Calculated properties

monoclinic ZrO$_{2}$ (P2$_{1}$/c), $\mathrm{Ni_{Zr}}$, charge -1, spin 1/2, about C1 symmetry, nucleus: O with 3 Zr at 2.10 to 2.21 Å and 1 Ni at 2.17 Å, 2.17 Å from the atom with the most spin by HSE06 => smallest-magnitude principal value of the ¹⁷O hyperfine tensor -35.4 MHz, oxygen-17 hyperfine interaction tensor eigenvalue with the middle absolute value -35.6 MHz, ¹⁷O A-tensor eigenvalue of largest magnitude -65.6 MHz, core spin-polarisation contribution to A$_{iso}$(¹⁷O) 7.30 MHz
clean α-Al$_{2}$O$_{3}$(1-102) slab, C atom (bonded to 3 H and Si; one of 3 alike) of intact adsorbed SiMe3Cl, θ = 0.82 nm⁻² by PBEsol ΔSCF on r2SCAN+rVV10 geometries (remark: not checked against measurements; at best metastable, as a reacted form is lower) => C 1s CLS (ref.: C bonded to 3 H and 1 Si in gas-phase TMSCl) -0.41 eV
amorphous Ga-Zn-O with Ga:Zn = 2:1, Zn atom (bonded to 4 O; 2.31 Å from the defect) at interstitial H (charge -1; as a hydroxyl; nearest metals Zn at 2.3 Å, Ga at 2.4 Å, Zn at 2.9 Å, Ga at 2.9 Å and Ga at 3.1 Å) by HSE06 on r2SCAN geometries (remark: such values missed their lab check; a learned potential made the glass; metals trap two of the electrons; includes a lasting rearrangement of the glass) => ⁶⁷Zn quadrupolar coupling constant C_Q -8.9 MHz
amorphous In-Ga-O with In:Ga = 1:5, O atom (bonded to 3 Ga at 1.82 to 2.00 Å), quenched sample no. 4, free of defects by r²SCAN (remark: such values missed their lab check; a learned potential made the glass) => ¹⁷O quadrupole coupling constant (C_Q) 4.82 MHz, asymmetry η$_{Q}$ of the quadrupole coupling tensor 0.77
alpha-quartz SiO2 (P3221), S on O's site next to interstitial F, in its lowest form at each charge by HSE06 (remark: not checked against measurements) => minimum principal component of the elastic dipole tensor, charge state -1, Fermi level at the valence band maximum (positive for expansion) 4.7 eV, intermediate principal component of the defect elastic dipole in charge state -1, Fermi energy at the valence-band maximum, positive for a defect that expands the host 8.6 eV, largest principal value of the elastic dipole tensor in charge state -1 with the Fermi level at the VBM (positive for lattice expansion) 11.9 eV
Si, nearest-neighbor $\mathrm{N_{i}}$–$\mathrm{Bi_{Si}}$ pair, charge +1, spin 1/2, about Cs symmetry, nucleus: Si with 3 Si at 2.34 Å and 1 Bi at 2.71 Å, 6.0 Å from the atom with the most spin by HSE06 (remark: sensitive to the k-mesh; the isotropic part lacks core polarization) => eigenvalue of A(²⁹Si) closest to zero -48.8 MHz, intermediate-magnitude principal value of the ²⁹Si hyperfine tensor -49.7 MHz, ²⁹Si HF tensor principal value A$_{ii}$ (largest in magnitude) -112 MHz
[Fe(C$_{7}$H$_{6}$N$_{2}$)(H$_{2}$O)$_{5}$]³⁺ in aqueous solution, octahedral, sextet, ligand bound by 1 ring N, protonated at ring N; ligand, in any protonation state: benzimidazole by ωB97M-V/SMD//B3LYP-D4 with 12 explicit outer waters => total IAO charge of the explicit outer hydration shell 0.93 e
reaction Hf(N(CH3)2)3(Cp)* + H* → Hf(N(CH3)2)3* + CpH* on Si-terminated HfSi(210) (axes b < c < a) by harmonic transition-state theory on rev-vdW-DF2 (remark: this method missed its lab check on barriers; the path may rise further; only an estimate, as no saddle converged) => log10 of the forward rate constant in site⁻¹ s⁻¹ at 200 °C and unit coverages 6.1, log10 of the forward rate constant in site⁻¹ s⁻¹ at 300 °C and unit coverages 7.2, log10 of the forward rate constant in site⁻¹ s⁻¹ at 400 °C and unit coverages 8.0, log10(k$_{rev}$/s⁻¹) at 300 °C, per site at unit coverages 0.1
monoclinic HfO2 (P21/c), F on O's site next to La on Hf's site, charge -1, spin 1/2, on the O site with 3 Hf at a mean 2.08 Å, about C1 symmetry, nucleus: Hf with 7 O at 2.05 to 2.23 Å, 3.36 Å from the atom with the most spin by PBEsol on HSE06 geometries (remark: hardly checked against measurements for such a metal; this charge is never the stable one; the orbital term is left out, and may be large; the isotropic part lacks core polarization) => ¹⁷⁷Hf Fermi contact hyperfine interaction 16.1 MHz, ¹⁷⁷Hf anisotropic hyperfine parameter b (A∥ = a + 2b) -1.13 MHz
cyclo[CCHCHCHCHCH] adsorbed on Si-terminated Mo3Si(110) precovered with 17.7 Si per nm², simulation cell of 1.35 nm² in the surface plane by optB88-vdW//rev-vdW-DF2 (remark: the same calculation in rev-vdW-DF2 missed its lab check on clean surfaces; the surface itself rearranges; the search may have missed a lower arrangement of the layer) => formation energy with CH$_{4}$(g) and H$_{2}$(g) as reference states 5.90 eV, adsorption energy relative to that on the clean surface (positive = destabilized) -0.17 eV
zinc-blende InP (F-43m), Ru on In's site, in its lowest form at each charge by DD-r2SCAN => lowest eigenvalue of the elastic dipole tensor in charge state 0 (positive for lattice expansion) -9.7 eV, middle principal value of the elastic dipole tensor P$_{ij}$ at q = 0 (positive = expands the crystal) -9.2 eV, largest principal value of the elastic dipole tensor in charge state 0 (positive for lattice expansion) -3.7 eV
Cl_O defect in a-Ga-Zn-O (Ga/Zn = 5/1), at an O site with original Ga–O bond lengths of 1.86, 1.86 and 1.95 Å, E$_{F}$ at the CBM, referenced to ½Cl$_{2}$ and ½O$_{2}$ by r²SCAN (remark: a learned potential made the glass; not checked against measurements; one site in one model; the ion has left its site, so it's more like an interstitial near a neutral vacancy) => defect formation energy E^f[X^q] for q = -1 2.04 eV
ZrB$_{2}$ (P6/mmm), C bound to the Zr vacancy, C coordinated to 3 B, host B in off-lattice positions by r²SCAN => smallest ħω of the three localized C modes in a rigid host lattice 58 meV, second-lowest of the three local vibrational mode energies of C (host atoms fixed) 69 meV, energy of the highest of the three local vibrational modes of C in a frozen host lattice 78 meV
alpha-Ga$_{2}$O$_{3}$ (R-3c), $\mathrm{Co_{Ga}}$ by HSE06 (remark: this method missed its lab check on levels) => emission bandwidth at 300 K for electron capture by a center of charge +1 0.59 eV
decomposition of HCOOH* to CHOH* + O* on the (10-15) surface of ruthenium precovered with ethylbenzene at 1.8 molecules per square nanometer, 1.69 nm² cell, PhEt: ethylbenzene by harmonic transition-state theory on RPBE//rev-vdW-DF2 => log10(k$_{rev}$/s⁻¹) at 300 °C, per site at unit coverages -2.8
adsorbate-free Al (111) facet, Cl atom (in Cl4Ta; bonded to Ta; one of 2 alike) of the adsorbed product of the step TaCl5 → TaCl4* + Cl*, θ = 0.91 nm⁻² by PBEsol ΔSCF on r2SCAN+rVV10 geometries (remark: its lab check passed, but had no case like this; the product may have lower forms) => binding energy of the Cl 2p3/2 photoemission line (zero at the Fermi level, calibrated using one measured line) 198.52 eV